formula	system	method	remark	result
a free-standing (100) film of 6 cation layers cut from cubic (Fm-3m) HfO2	with 2 H2O taken up on each face per 25 Å² cell	one-shot HSE06 on r2SCAN+rVV10 orbitals and geometries	not checked against measurements; the lowest empty level may be a vacuum state; the film left that phase as it relaxed, and what it became depends on the search; sensitive to the arrangement of H; the k-mesh can miss a band edge	χ (face with higher E_vac) 1.78 eV; electron affinity relative to the lower of the film's two vacuum levels 0.56 eV; computed VBM–CBM gap (counting any surface states) 5.59 eV
unsupported 5-cation-layer (111) slab cleaved from ferroelectric o-Hf0.5Zr0.5O2 (Pca21)	polar c axis, layer-by-layer Hf/Zr ordering, OH⁻ and H⁺ adsorbed on the positive and negative faces respectively, each at 2 per 45 Å²	r2SCAN+rVV10	not checked against measurements; sensitive to the arrangement of H; the k-mesh can miss a band edge	electron affinity of the positive polar surface 1.41 eV